Ag4Al3GaS8 in C2; PBEsol+D3 (remark: doubtful: it includes the strain energy of another functional's geometry); ΔE_mix vs. I-42d AgGaS2 and I-42d AgAlS2: 0.749 meV per atom